First-principles data

According to RPBE, the (11-20) face of BeGeAs2 [#160] (5.7 Å slab) has a WF of 5.12 eV.

At the WC level, the (110) surface of CsCl-type RuSi [Pm-3m] (12.5 Å film) shows a WF of 5.00 eV.

According to RPBE, a two-dimensional (2D) nanosheet of LuTe3 has a WF of 4.59 eV.

At the DFT (PBE) level, the (11-20) face of TiMoC [#156] (7.5 Å slab) shows a WF of 3.53 eV.

According to DFT (PBE), a slab model of the (11-20) surface of WC (approx. thickness 9 Å, P instead of the outermost C) has a WF of 5.01 eV.

At the DFT (PBE) level, the (001) surface of rock-salt HfN [Fm-3m] (6.8 Å film) shows a WF of 2.29 eV. In experiments on HfN (Fm-3m), the work function is 3.7 eV.

According to DFT (PBEsol), the (101) surface of gamma-ZrH [P42/mmc] (10.9 Å film) has a WF of 3.95 eV.

According to r2SCAN meta-GGA, the (10-10) face of Nb2CN [#166] (4.5 Å slab) has a WF of 4.17 eV.